Formula	Symmetry	Theory	Remark	Formation energy [eV per atom]
FK$_2$O$_2$Ru	#164	r²SCAN+rVV10	doubtful: it includes the strain energy of another functional's geometry	-1.81
Sn$_2$Te$_6$Zr	#148	DFT-r2SCAN	doubtful: it includes the strain energy of another functional's geometry	-0.38
MgLaCu2Ge2	P-3m1	DFT-r2SCAN	-	-0.53
BiHf$_2$N	#194	r²SCAN+SOC	-	-0.85
B$_2$Fe$_2$In	#65	MACE-MPA-0 (machine-learned potential)	not the ground state	-0.14
As$_2$BaNi$_2$	#12	DFT-HSE06	doubtful: it includes the strain energy of another functional's geometry	-0.72
Al$_3$AsGaP$_3$	#6	DFT-r2SCAN	-	-0.66
Ag$_3$Au$_2$Sn	#5	r²SCAN-L	-	-0.03
BaCa$_5$O$_{18}$Sr$_2$Ta$_4$	#174	DFT-PBEsol	-	-3.10
Cl$_4$Na$_2$Yb	#139	r²SCAN+SOC	doubtful: it includes the strain energy of another functional's geometry	-2.14
F$_6$MgV$_2$	#12	r²SCAN+D3(BJ)	not the ground state	-3.17
Au2CdSnTe4	I-42m	DFT-r2SCAN	-	-0.20
BaGa4Zn3	P4/mmm	DFT-HSE06	-	-0.22
Sn4SeTe7	Cm	rev-vdW-DF2	-	-0.08
Cl$_6$NO$_2$P	#12	rVV10	-	-0.45
As$_2$Rh$_2$Sr	#154	DFT-PBEsol	-	-0.79
AlGa$_3$N$_3$P	#156	RPA@r²SCAN	-	-0.51
TaTiZn$_2$	#123	MACE-MPA-0 (machine-learned potential)	-	-0.09
AlV	#65	LAK	-	-0.32
CdSb$_4$TeTl$_4$	#160	DFT-HSE06	-	-0.04
Ba2Br5	Ibam	PET-MAD-S 1.6 (machine-learned potential)	-	-2.30
Cu$_8$SiSn	#83	optB86b-vdW	-	-0.01
Nb$_3$Ru	#71	WC	-	-0.20
CaScB4	P6/mmm	rev-vdW-DF2	-	-0.56
Hg$_2$O$_7$V$_2$	#12	optB88-vdW	doubtful: it includes the strain energy of another functional's geometry	-1.96
YNbGa	P4/nmm	DFT-PBEsol	-	-0.43
TaAg2In	P4mm	DFT-HSE06	-	0.13
Cd$_3$PbSe$_4$Sn$_2$Te$_2$	#5	DFT (LDA)	doubtful: it includes the strain energy of another functional's geometry	-0.37
AgGe$_2$NiY	#119	WC	doubtful: it includes the strain energy of another functional's geometry	-0.48
CaPdRuSi2	I-4m2	RPA@r²SCAN	-	-0.71
AgAu$_2$Mg$_2$Sc$_2$Zn	#115	mBEEF	-	-0.66
MgS$_3$SeZn$_3$	#160	DFT-r2SCAN	-	-1.11